Computed values

PtNi2 (P-3m1), Ag substituting for Ni, under -3% of biaxial strain in the (0001) plane ({111} on the underlying cubic axes), 25% Ag by rSCAN → mean density of states in a window of roughly ±0.4 eV centred on EF 0.954 states/eV per atom, spin polarization around the Fermi energy -66.33 %, M_tot per cell 2.462 Bohr magnetons, maximum spin magnetic moment on a single atom 0.847 Bohr magnetons
KCsSe(110) (F-43m), 8.5 Å thick by AM05 → E_vac − E_VBM 3.3 eV
AlCuNi(110) (F-43m), 3.9 Å thick by DFT (PBE) → average distance from each atom to its closest neighbor 2.381 Å, slab thickness between the outermost nuclei 2.248 Å, shortest interatomic distance d_min 2.351 Å
AlTlBr4 (C2/m), 2D sheet, 1L nanosheet by vdW-DF-cx → hole effective mass (harmonic mean over directions) 0.641 mₑ
tetragonal SrTiO3 (I4/mcm), N substituting for O (6-fold site), 4.17% N by DFT (LDA) → M_tot per cell 1 Bohr magnetons, maximum spin magnetic moment on a single atom 0.389 Bohr magnetons
HfZrO4(100) (I-4m2), 8.1 Å thick by DFT (PBEsol) (remark: doubtful: it includes the strain energy of another functional's geometry) → surface formation energy 1.0 J/m²
NbVC2 (R-3m), neutral vanadium on the Nb site, 28-atom simulation cell by DFT (PBEsol) → mean density of states in a window of roughly ±0.4 eV centred on EF 0.485 states/eV per atom
BiSbSeTe2, 2D sheet by hybrid DFT (HSE06) (remark: doubtful) → E_vac − E_VBM 5.4 eV
Fe, (110) film, about 11 Å thick, with Ir for the outermost Fe by DFT (LDA) (remark: doubtful) → mean density of states in a window of roughly ±0.2 eV centred on EF 1.628 states/eV per atom, maximum spin magnetic moment on a single atom 0.000 Bohr magnetons
Rh3Se8 (R-3) by revPBE (remark: doubtful: it includes the strain energy of another functional's geometry) → E_form -0.3 eV per atom
GeSi4C5 (I-4), Sb substituting for Ge, substituted fraction x = 1/4 by PBE+D3(BJ) (remark: doubtful: it includes the strain energy of another functional's geometry) → substitutional energy 3.1 eV
ZnHg2S3 (Imm2) by DFT (PBE) → mass per unit volume 6.384 g cm⁻³, average distance from each atom to its closest neighbor 2.438 Å, unit-cell edge length a 4.081 Å, length of lattice vector b 12.29 Å, unit-cell parameter c 5.836 Å, average distance from S to its 4 nearest neighbors 2.516 Å